Calculated properties

When the (010) surface of KTlCdSnTe4 [I222] (12.6 Å film) is calculated with HSE, the ⟨d_NN⟩ is 2.977 angstrom, the vertical distance between the film's topmost and bottommost nuclei is 11.66 angstrom and the minimum distance between any two atoms is 2.748 angstrom.

We ran GGA-PBEsol on a slab model of the (001) surface of Ti2As (approx. thickness 14 Å, Nb instead of the outermost Ti) and found that its ⟨d_NN⟩ is 2.586 angstrom, its geometric thickness (center to center of the outermost atoms) is 11.59 angstrom and its distance from a substituent to the closest unsubstituted atom of the slab is 2.584 angstrom.

We ran GGA-PBEsol on a (110) film of MgRuGa (about 14 Å thick, with In for the outermost Ga) and found that its ⟨d_NN⟩ is 2.578 angstrom, its geometric thickness (center to center of the outermost atoms) is 11.92 angstrom and its distance from a substituent to the closest unsubstituted atom of the slab is 2.709 angstrom.

When a freestanding sheet of HfVSnS6 [Cm, no. 8] (1-layer-thick film) is calculated with r²SCAN+D3(BJ), the ⟨d_NN⟩ is 2.444 angstrom, the geometric thickness (center to center of the outermost atoms) is 3.005 angstrom, the lattice parameter along the a axis is 3.560 angstrom and the cell length b is 18.53 angstrom.

We ran GGA-PBEsol on a slab model of the (110) surface of TaAuAg (approx. thickness 8 Å, Cd instead of the outermost Ag) and found that its ⟨d_NN⟩ is 2.826 angstrom, its geometric thickness (center to center of the outermost atoms) is 6.422 angstrom and its distance from a substituent to the closest unsubstituted atom of the slab is 2.893 angstrom.

We ran HSE on the (11-20) face of delafossite ScCuO2 [R-3m, no. 166] (8.0 Å thick film) and found that its ⟨d_NN⟩ is 1.882 angstrom, its vertical distance between the film's topmost and bottommost nuclei is 6.323 angstrom and its minimum distance between any two atoms is 1.820 angstrom.

When a slab model of the (010) surface of BaSr2Ga2Si2 (approximately 12 Å thick, indexed in the ordered unit cell, with Na on the outermost Ba sites) is calculated with GGA-PBEsol, the ⟨d_NN⟩ is 2.807 angstrom, the geometric thickness (center to center of the outermost atoms) is 9.792 angstrom and the distance from a substituent to the closest unsubstituted atom of the slab is 3.106 angstrom.

When the (001) face of Nb4SnSe8 [F-43m, no. 216] (5.3 Å thick film) is calculated with r²SCAN, the ⟨d_NN⟩ is 2.566 angstrom, the vertical distance between the film's topmost and bottommost nuclei is 3.481 angstrom and the minimum distance between any two atoms is 2.561 angstrom.